* rhombohedral Rh2CuSn4 in R-3m: DFT (r2SCAN) average QTAIM atomic volume of Rh 20.2 Å³, average QTAIM atomic volume of Cu 14.9 Å³, average QTAIM atomic volume of Sn 21.2 Å³
* triclinic C17H15BrN2O2 in P-1: r²SCAN+rVV10 shifted to the HSE06 gap refractive index at 589 nm for light polarized at 49° to b 1.70, index of refraction at 589 nm along a principal axis tilted 34° from a 1.86, n at 589 nm along the indicatrix axis 14° from the crystallographic c axis 1.92
* orthorhombic Sc7Ir2S2 in Imm2: DFT (r2SCAN) imaginary dielectric function ε2 (interband only) at 0.5 eV 52, imaginary dielectric function ε2 (interband only) at 0.75 eV 41, imaginary dielectric function ε2 (interband only) at 1 eV 35, imaginary dielectric function ε2 (interband only) at 1.25 eV 27, imaginary dielectric function ε2 (interband only) at 1.5 eV 20, imaginary dielectric function ε2 (interband only) at 2 eV 13
* orthorhombic Sr2HgF6 in Immm: DFT (r2SCAN) single-crystal elastic constant C44 22.9 GPa, single-crystal elastic constant C55 37.4 GPa, single-crystal elastic constant C66 13.2 GPa
* monoclinic Y4GaI5 in C2/m: r²SCAN+rVV10 ρλ product along the least favorable axis 143 ×10⁻¹⁶ Ω m²
* hexagonal K3NaRe2O9 in P6_3/mmc: r²SCAN shifted to the HSE06 gap ordinary-ray index of refraction at a wavelength of 589 nm 2.03, refractive index n in the crystallographic c direction at λ = 589 nm 1.97
* cubic TaFe4Co in F-43m: DFT (r2SCAN) L* (CIELAB colour) 82, CIE a* -4, yellowness (b*) 8, chroma C* 9
* monoclinic RbCuBr2F in P2_1/m: r²SCAN+U+rVV10 energy above the convex hull 49 meV/atom, ρ_calc 4.46 g cm⁻³